Calculated properties

Crystal  Case  Theory  Remark  Infrared intensity (per cell, field normal to the surface) [km/mol]
alpha-cristobalite SiO<sub>2</sub> (101) surface carrying 4.9 × 10¹⁴ single silanols/cm²  band of the rock of CH3 bonded to Si (the 3rd highest in wavenumber of 3 such; one mode per cell) at the reacting site before the step O-SiMe3* + [AlMe2(OiPr)]2 → O-Al2Me3(OiPr)2* + SiMe4 (earlier: SiMe3(NMe2) binds at O-H and loses NMe2 as HNMe2), in-plane cell area of 1.6 nm²  rev-vdW-DF2  not checked against measurements; less sure, as it couples to atoms that were held  0.2